At the r2SCAN meta-GGA level, MgAg2Sb (I4/mmm, no. 139) shows an interband ε_2 at 0.5 eV of 20, an interband ε_2 at 0.75 eV of 31, an interband ε_2 at 1 eV of 34, an interband ε_2 at 1.25 eV of 26, an interband ε_2 at 1.5 eV of 24 and an interband ε_2 at 2 eV of 16.

According to r2SCAN meta-GGA, CoRh2Al8 (Immm, no. 71) has an interband ε_2 at 0.5 eV of 50, an interband ε_2 at 0.75 eV of 39, an interband ε_2 at 1 eV of 29, an interband ε_2 at 1.25 eV of 24, an interband ε_2 at 1.5 eV of 23 and an interband ε_2 at 2 eV of 17.

At the r2SCAN meta-GGA level, CaGa (Pnma, no. 62) shows an interband ε_2 at 0.5 eV of 54, an interband ε_2 at 0.75 eV of 26, an interband ε_2 at 1 eV of 23, an interband ε_2 at 1.25 eV of 20, an interband ε_2 at 1.5 eV of 20 and an interband ε_2 at 2 eV of 13.

According to r2SCAN meta-GGA, ScNb4C4 (I4/m, no. 87) has an interband ε_2 at 3 eV of 11 and an interband ε_2 at 5 eV of 9.5.

At the r2SCAN meta-GGA level, YRh2GeSi (I4mm, no. 107) shows an interband ε_2 at 3 eV of 11 and an interband ε_2 at 5 eV of 7.3.

At the r2SCAN meta-GGA level, Ti4C2AsSe (P-6m2, no. 187) shows an interband ε_2 at 0.5 eV of 42, an interband ε_2 at 0.75 eV of 33, an interband ε_2 at 1 eV of 30, an interband ε_2 at 1.25 eV of 32, an interband ε_2 at 1.5 eV of 23 and an interband ε_2 at 2 eV of 15.

At the r2SCAN meta-GGA level, Zr4Co4Si7 (I4/mmm, no. 139) shows an interband ε_2 at 3 eV of 15 and an interband ε_2 at 5 eV of 12.

At the r2SCAN meta-GGA level, Hf2PdZn6 (P-3m1, no. 164) shows an interband ε_2 at 0.5 eV of 111, an interband ε_2 at 0.75 eV of 75, an interband ε_2 at 1 eV of 48, an interband ε_2 at 1.25 eV of 32, an interband ε_2 at 1.5 eV of 23 and an interband ε_2 at 2 eV of 17.

According to r2SCAN meta-GGA, ZrNiP2 (P4/nmm, no. 129) has an interband ε_2 at 3 eV of 17 and an interband ε_2 at 5 eV of 9.9.

According to r2SCAN meta-GGA, Sr2Ag6Zn (P-3m1, no. 164) has an interband ε_2 at 0.5 eV of 120, an interband ε_2 at 0.75 eV of 65, an interband ε_2 at 1 eV of 39, an interband ε_2 at 1.25 eV of 26, an interband ε_2 at 1.5 eV of 17 and an interband ε_2 at 2 eV of 9.9.

According to r2SCAN meta-GGA, MoZn3 (P6_3/mmc, no. 194) has an interband ε_2 at 3 eV of 16 and an interband ε_2 at 5 eV of 16.

At the r2SCAN meta-GGA level, Y2IrSi3 (P63/mmc) shows an interband ε_2 at 3 eV of 14 and an interband ε_2 at 5 eV of 8.9.

At the r2SCAN meta-GGA level, MnNi4Pt4 (I4/mmm, no. 139) shows an interband ε_2 at 3 eV of 15 and an interband ε_2 at 5 eV of 5.7.

At the r2SCAN meta-GGA level, BaPdInSi2 (I4mm, no. 107) shows an interband ε_2 at 0.5 eV of 131, an interband ε_2 at 0.75 eV of 80, an interband ε_2 at 1 eV of 42, an interband ε_2 at 1.25 eV of 23, an interband ε_2 at 1.5 eV of 13 and an interband ε_2 at 2 eV of 9.1.

At the r2SCAN meta-GGA level, Sr3Ni4Ge4 (I-43m, no. 217) shows an interband ε_2 at 0.5 eV of 40, an interband ε_2 at 0.75 eV of 44, an interband ε_2 at 1 eV of 28, an interband ε_2 at 1.25 eV of 34, an interband ε_2 at 1.5 eV of 24 and an interband ε_2 at 2 eV of 16.

According to r2SCAN meta-GGA, Ti2CrNiRh2Al2 (P-4m2, no. 115) has an interband ε_2 at 0.5 eV of 34, an interband ε_2 at 0.75 eV of 34, an interband ε_2 at 1 eV of 24, an interband ε_2 at 1.25 eV of 22, an interband ε_2 at 1.5 eV of 21 and an interband ε_2 at 2 eV of 23.